Simulation summary

KTlCdSiS4 (I222) by MGGAC (remark: doubtful) → hole conductivity effective mass (directional harmonic mean) 1.463 m_e